First-principles data

ZrRuIr2 (space group P4/mmm); hybrid DFT (HSE06) (remark: doubtful: it includes the strain energy of another functional's geometry); formation energy from the elements: -0.70 eV per atom
PdIn6 (space group P4/mmm); SOGGA; formation energy from the elements: -0.12 eV per atom
MnCdAl2 (space group I4/mmm); DFT (r2SCAN); formation energy from the elements: -0.04 eV per atom
Zr3S4Te2 (space group P3m1); DFT (r2SCAN) (remark: doubtful: it includes the strain energy of another functional's geometry); formation energy from the elements: -1.54 eV per atom
Mn4Al (space group I4/m); DFT (r2SCAN); formation energy from the elements: 0.22 eV per atom
NaCN (space group R3m); DFT (r2SCAN); formation energy from the elements: -0.26 eV per atom; vs experiment: NaCN (Fm-3m): formation enthalpy -89.79 kJ/mol (298 K)
RhNi2Sn (space group P4/mmm); DFT-PBEsol; formation energy from the elements: -0.24 eV per atom
MgCd3SeTe3 (space group Cm); PET-OMAD-S+D3(BJ) (machine-learned potential); formation energy from the elements: -0.44 eV per atom
Ge2SnSSe5 (space group Cm); DFT (LDA) (remark: doubtful: it includes the strain energy of another functional's geometry); formation energy from the elements: -0.25 eV per atom
Ag2CdSiSe2Te2 (space group Pc); vdW-DF-cx (remark: doubtful: it includes the strain energy of another functional's geometry); formation energy from the elements: -0.13 eV per atom
V2Al (space group Fmmm); DFT-PBEsol; formation energy from the elements: -0.14 eV per atom
In3AlN3P (space group P3m1); DFT (r2SCAN); formation energy from the elements: -0.29 eV per atom
CoWAs2 (space group P6_3/mmc); MACE-MPA-0 (machine-learned potential); formation energy from the elements: -0.06 eV per atom
C24H14N2O2Te2 (space group P2_1/c); mBEEF (remark: doubtful: it includes the strain energy of another functional's geometry); formation energy from the elements: -0.04 eV per atom
Lu2FeGaC (space group P4/mmm); DFT (r2SCAN); formation energy from the elements: -0.42 eV per atom
C2H10N2OSe3W (space group P21/c); rVV10; formation energy from the elements: -0.40 eV per atom
Nb3Au2 (space group I4/mmm); RPA@r2SCAN; formation energy from the elements: -0.18 eV per atom
Mg2HgZnS4 (space group P3m1); DFT (LDA) (remark: doubtful: it includes the strain energy of another functional's geometry); formation energy from the elements: -1.02 eV per atom
AlTe3 (space group Cmcm); rev-vdW-DF2; formation energy from the elements: -0.03 eV per atom
YCr2Si2 (space group I4/mmm); AM05 (remark: doubtful: it includes the strain energy of another functional's geometry); formation energy from the elements: -0.45 eV per atom
CaRhO (space group P4_2/mmc); DFT-PBEsol; formation energy from the elements: -1.31 eV per atom
In3GaO (space group Pm-3m); DFT (LDA); formation energy from the elements: -0.23 eV per atom
Y2Ru3RhB4C2 (space group C222); DFT (r2SCAN); formation energy from the elements: -0.46 eV per atom
NbTi2O6 (space group P4_2/mnm); DFT (r2SCAN); formation energy from the elements: -3.19 eV per atom